DFT results

Formula, Case, Method, Remark, QCC C_Q for Zn-67 [MHz], Asymmetry ηQ of the quadrupole coupling tensor
"a-InGaZnO4 (low density, 5.24 g/cc)", "Zn atom (bonded to 4 O and 1 H; to 4 O without the defect; 1.73 Å from the defect) at interstitial H (charge -1; as H on metal; nearest metals Zn at 1.6 Å, Zn at 1.7 Å, Ga at 2.7 Å, Zn at 3.1 Å and In at 3.1 Å)", DFT (r2SCAN), such values missed their lab check; a learned potential made the glass; usually not the lowest form at this charge, 14.0, 0.87